DFT results

Au4In5Sn3 intermetallic (space group I-42m), Hg_In (site 3 of 3), x_Hg = 20%; HISS; electronic DOS in a window of about ±0.4 eV centered on the Fermi energy 0.265 states/eV per atom
RuRhAl2 (space group Fm-3m), Ni substituting for Rh, 1 in 8; DFT (r2SCAN) (remark: doubtful); electronic DOS in a window of about ±0.4 eV centered on the Fermi energy 0.310 states/eV per atom
Ba2RhPdGa intermetallic (space group P4/nmm); OFR2; electronic DOS in a window of about ±0.4 eV centered on the Fermi energy 0.455 states/eV per atom
titanium vanadium carbide (Ti5VC3) (space group Cmmm), neutral Va_V, simulation box of 36 atoms; r2SCAN+D3(BJ)-ATM; electronic DOS in a window of about ±0.4 eV centered on the Fermi energy 0.677 states/eV per atom
Cr (space group Pm-3n), Zr substituting for Cr (12-fold site), 1 in 32; DFT-PBEsol; electronic DOS in a window of about ±0.4 eV centered on the Fermi energy 0.898 states/eV per atom
NiAs-type molybdenum mononitride (space group P63/mmc); hybrid DFT (HSE06); electronic DOS in a window of about ±0.4 eV centered on the Fermi energy 0.374 states/eV per atom
ordered TaW0.5Mo0.5Se4 (space group P3m1); rVV10; electronic DOS in a window of about ±0.4 eV centered on the Fermi energy 0.380 states/eV per atom
NbIr intermetallic (space group P4/mmm), Cd_Ir, sublattice concentration 1/16; DFT (LDA); electronic DOS in a window of about ±0.4 eV centered on the Fermi energy 0.766 states/eV per atom
MgAg6Al intermetallic (space group P4/mmm), Hg_Al, sublattice concentration 1/4; hybrid DFT (HSE06); electronic DOS in a window of about ±0.4 eV centered on the Fermi energy 0.249 states/eV per atom
MgZn2-type CaCd2, Na_Ca, sublattice concentration 1/12; DFT (r2SCAN); electronic DOS in a window of about ±0.4 eV centered on the Fermi energy 0.427 states/eV per atom
zirconium copper nitride (Zr4CuN2) (space group P21/m); DFT-PBEsol; electronic DOS in a window of about ±0.4 eV centered on the Fermi energy 0.515 states/eV per atom
α-yttrium dicarbide, Ba_Y, sublattice concentration 1/8; hybrid DFT (HSE06); electronic DOS in a window of about ±0.4 eV centered on the Fermi energy 0.226 states/eV per atom